Computed values

Crystal, Space group, Functional, Result
SrCuPuS3, Cmcm, DFT-r2SCAN, "sizes of spin moments (with spin-orbit coupling, Pu) 4.56 μB; net spin moment (with spin-orbit coupling) 4.85 μB per formula unit"
Cs2MnTaS4, Fddd, r2SCAN+rVV10, "sizes of spin moments (with spin-orbit coupling, Mn) 3.67 μB; net spin moment (with spin-orbit coupling) 4.00 μB per formula unit"
K3YPu2S6, C2/m, r2SCAN+rVV10, "sizes of spin moments (with spin-orbit coupling, Pu) 4.55 μB"
RhPd4Pt15, P4/mmm, DFT-r2SCAN, "sizes of spin moments (with spin-orbit coupling, Rh) 0.75 μB; sizes of spin moments (with spin-orbit coupling, Pd) 0.10 μB; net spin moment (with spin-orbit coupling) 3.09 μB per formula unit"
Li3CrNp2Se6, C2/m, DFT-r2SCAN, "sizes of spin moments (with spin-orbit coupling, Cr) 3.17 μB; sizes of spin moments (with spin-orbit coupling, Np) 3.53 μB; net spin moment (with spin-orbit coupling) 10.76 μB per formula unit"
FePdAu, C2/m, DFT-r2SCAN, "sizes of spin moments (with spin-orbit coupling, Fe) 3.28 μB; sizes of spin moments (with spin-orbit coupling, Pd) 0.31 μB; net spin moment (with spin-orbit coupling) 3.58 μB per formula unit"
RbPuCl6, P-31c, r2SCAN+U, "sizes of spin moments (with spin-orbit coupling, Pu) 3.06 μB"
Cs2WBr4Cl2, C2/m, r2SCAN+U+rVV10, "sizes of spin moments (with spin-orbit coupling, W) 1.23 μB"